Relaxed structures from a DFT study of the reaction Si2H6(g) → SiH3* + SiH3* (dissociative adsorption; SiH3 goes to the N atom and SiH3 to the Al atom) at two bonded surface atoms (bare Al and bare N) on clean AlN(10-10)

They can include metastable forms, forms that only their symmetry keeps from distorting, and reference structures, such as a clean host or a free molecule. Many lattices were held, and may come from another functional. Learned potentials proposed many of the starting structures, and made any amorphous part.

A slab (48 Al, 22 H, 48 N and 2 Si atoms), relaxed in r2SCAN+rVV10 with the first 48 atoms held:
120
Lattice="12.4152 0 0 0 9.9456 0 0 0 25" pbc="T T F"
H 0 4.48 6
H 3.104 4.48 6
H 6.208 4.48 6
H 9.311 4.48 6
H 0 9.453 6
H 3.104 9.453 6
H 6.208 9.453 6
H 9.311 9.453 6
H 0 2.213 6.542
H 3.104 2.213 6.542
H 6.208 2.213 6.542
H 9.311 2.213 6.542
H 0 7.186 6.542
H 3.104 7.186 6.542
H 6.208 7.186 6.542
H 9.311 7.186 6.542
Al 0 0 7.501
Al 3.104 0 7.501
Al 6.208 0 7.501
Al 9.311 0 7.501
N 0 1.898 7.501
N 3.104 1.898 7.501
N 6.208 1.898 7.501
N 9.311 1.898 7.501
Al 0 4.973 7.501
Al 3.104 4.973 7.501
Al 6.208 4.973 7.501
Al 9.311 4.973 7.501
N 0 6.871 7.501
N 3.104 6.871 7.501
N 6.208 6.871 7.501
N 9.311 6.871 7.501
Al 1.552 2.486 8.397
Al 4.656 2.486 8.397
Al 7.76 2.486 8.397
Al 10.863 2.486 8.397
N 1.552 4.385 8.397
N 4.656 4.385 8.397
N 7.76 4.385 8.397
N 10.863 4.385 8.397
Al 1.552 7.459 8.397
Al 4.656 7.459 8.397
Al 7.76 7.459 8.397
Al 10.863 7.459 8.397
N 1.552 9.357 8.397
N 4.656 9.357 8.397
N 7.76 9.357 8.397
N 10.863 9.357 8.397
N 1.559 1.879 10.18
N 4.656 1.87 10.166
N 7.752 1.879 10.18
N 10.863 1.875 10.179
Al 1.553 4.934 10.192
Al 4.656 4.944 10.18
Al 7.759 4.934 10.192
Al 10.863 4.934 10.199
N 1.559 6.843 10.18
N 4.656 6.847 10.174
N 7.753 6.843 10.18
N 10.863 6.843 10.178
Al 1.552 9.913 10.194
Al 4.656 9.912 10.192
Al 7.759 9.914 10.194
Al 10.863 9.908 10.195
Al 0.005 2.477 11.047
Al 9.307 2.476 11.047
Al 0.003 7.45 11.044
Al 9.309 7.45 11.044
Al 3.124 2.46 11.066
Al 6.186 2.459 11.067
N 0.005 4.363 11.091
N 3.121 4.355 11.083
N 6.19 4.355 11.083
N 9.307 4.363 11.091
Al 3.113 7.464 11.051
Al 6.199 7.465 11.051
N 0 9.335 11.082
N 3.103 9.344 11.078
N 6.208 9.345 11.079
N 9.311 9.335 11.082
N 0.003 1.848 12.88
N 9.308 1.849 12.881
N 3.127 1.875 12.876
N 6.183 1.876 12.878
Al 3.057 4.924 12.881
Al 6.256 4.924 12.881
N 0.003 6.816 12.88
N 3.111 6.81 12.87
N 6.201 6.811 12.87
N 9.309 6.816 12.88
Al 3.112 9.908 12.946
Al 6.2 9.908 12.948
Al 0.001 4.916 12.964
Al 9.311 4.917 12.964
Al 0.001 9.893 12.952
Al 9.31 9.893 12.952
Al 1.567 2.57 13.523
Al 7.745 2.571 13.522
Al 10.863 2.583 13.522
Al 1.56 7.566 13.507
Al 7.752 7.566 13.508
Al 10.864 7.561 13.518
Al 4.657 7.544 13.623
N 1.565 4.328 13.726
N 7.747 4.33 13.727
N 10.864 4.334 13.73
N 1.558 9.314 13.708
N 4.656 9.311 13.699
N 7.754 9.314 13.708
N 10.863 9.311 13.718
N 4.657 4.377 13.803
Al 4.654 2.409 13.852
H 4.661 6.608 15.22
Si 4.656 5.046 15.393
Si 4.651 1.613 16.196
H 3.418 4.865 16.17
H 5.891 4.857 16.175
H 3.461 0.752 16.454
H 5.87 0.8 16.472
H 4.625 2.652 17.275

A slab (48 Al, 22 H, 48 N and 2 Si atoms), relaxed in r2SCAN+rVV10 with the first 48 atoms held:
120
Lattice="12.4152 0 0 0 9.9456 0 0 0 25" pbc="T T F"
H 0 4.48 6
H 3.104 4.48 6
H 6.208 4.48 6
H 9.311 4.48 6
H 0 9.453 6
H 3.104 9.453 6
H 6.208 9.453 6
H 9.311 9.453 6
H 0 2.213 6.542
H 3.104 2.213 6.542
H 6.208 2.213 6.542
H 9.311 2.213 6.542
H 0 7.186 6.542
H 3.104 7.186 6.542
H 6.208 7.186 6.542
H 9.311 7.186 6.542
Al 0 0 7.501
Al 3.104 0 7.501
Al 6.208 0 7.501
Al 9.311 0 7.501
N 0 1.898 7.501
N 3.104 1.898 7.501
N 6.208 1.898 7.501
N 9.311 1.898 7.501
Al 0 4.973 7.501
Al 3.104 4.973 7.501
Al 6.208 4.973 7.501
Al 9.311 4.973 7.501
N 0 6.871 7.501
N 3.104 6.871 7.501
N 6.208 6.871 7.501
N 9.311 6.871 7.501
Al 1.552 2.486 8.397
Al 4.656 2.486 8.397
Al 7.76 2.486 8.397
Al 10.863 2.486 8.397
N 1.552 4.385 8.397
N 4.656 4.385 8.397
N 7.76 4.385 8.397
N 10.863 4.385 8.397
Al 1.552 7.459 8.397
Al 4.656 7.459 8.397
Al 7.76 7.459 8.397
Al 10.863 7.459 8.397
N 1.552 9.357 8.397
N 4.656 9.357 8.397
N 7.76 9.357 8.397
N 10.863 9.357 8.397
N 1.554 1.877 10.177
N 4.656 1.871 10.17
N 7.757 1.877 10.177
N 10.863 1.873 10.176
Al 1.557 4.939 10.197
Al 4.656 4.947 10.186
Al 7.756 4.939 10.196
Al 10.864 4.936 10.2
N 1.56 6.844 10.178
N 4.655 6.846 10.17
N 7.75 6.845 10.179
N 10.863 6.844 10.18
Al 1.551 9.909 10.192
Al 4.656 9.907 10.191
Al 7.761 9.909 10.192
Al 10.863 9.905 10.195
Al 0 2.479 11.04
Al 3.114 2.465 11.049
Al 6.198 2.465 11.049
Al 9.311 2.479 11.04
Al 0.006 7.447 11.046
Al 9.305 7.447 11.046
N 0.006 4.364 11.094
N 3.123 4.355 11.101
N 6.19 4.355 11.098
N 9.306 4.364 11.093
Al 3.119 7.461 11.062
Al 6.191 7.461 11.063
N -0.001 9.334 11.082
N 3.1 9.345 11.07
N 6.211 9.344 11.07
N 9.312 9.333 11.082
N 9.314 1.846 12.87
N 12.412 1.846 12.869
N 3.109 1.859 12.869
N 6.202 1.859 12.869
Al 3.064 4.954 12.913
Al 6.25 4.952 12.907
N 0.003 6.818 12.885
N 3.109 6.826 12.861
N 6.2 6.825 12.864
N 9.307 6.818 12.886
Al 3.115 9.879 12.934
Al 6.195 9.879 12.935
Al 9.31 9.89 12.95
Al 0.002 4.921 12.969
Al 9.31 4.92 12.968
Al 0.001 9.89 12.95
Al 1.551 2.574 13.504
Al 7.76 2.572 13.506
Al 10.863 2.583 13.516
Al 1.567 7.567 13.511
Al 7.743 7.566 13.512
Al 10.863 7.563 13.519
Al 4.656 2.442 13.661
N 1.566 4.325 13.735
N 7.746 4.324 13.732
N 10.863 4.333 13.733
N 1.555 9.319 13.713
N 4.655 9.318 13.687
N 7.756 9.319 13.712
N 10.863 9.314 13.721
N 4.659 4.336 13.816
Al 4.652 7.519 13.758
H 4.65 1.422 15.187
H 4.634 6.665 15.16
Si 4.697 4.707 15.547
H 5.957 5.192 16.147
H 3.432 5.105 16.201
Si 4.817 2.411 16.38
H 6.124 1.909 16.88
H 3.717 1.89 17.231
